ordered PdGe₀.₂₅Si₀.₇₅ (#26) | SevenNet-0 (machine-learned potential) (remark: doubtful: it relaxed to a cell whose proportions differ from the given one's by over 8%) | energy of formation -0.53 eV/atom
Sn3S4Se2 (P-3m1), +1.5% biaxial strain in the (0001) plane | B3LYP | computed band gap 1.89 eV
Ba3ZrTi2O9 (Pmm2), +2% uniaxial strain along [001] | GGA-PBEsol (remark: doubtful) | hole mass (harmonic mean over directions) 1.337 m_e
PtCu₃Sn₄ (#10) | GGA-PBEsol | density of states within about 0.2 eV of the Fermi level 0.331 states/eV per atom
SrCaZr2O6 (P4/mmm) | GGA-PBEsol (remark: doubtful) | hole mass (harmonic mean over directions) 1.242 m_e
CsKO (#216), under biaxial strain of +0.8% in the (111) plane | GGA-PBE | energy relative to the unstrained cell -0.155 meV/atom | mean in-plane stress, positive in tension -0.109 GPa
Pt₂Si₃C₃Sn₂ (#156), biaxially strained by +2.4% in the (11-20) plane, cell otherwise fixed | rVV10 | density of states within about 0.2 eV of the Fermi level 0.311 states/eV per atom | mean in-plane stress, positive in tension 7.138 GPa
TaW₃Mo₃ (#8) | LDA | computed band gap 0.00 eV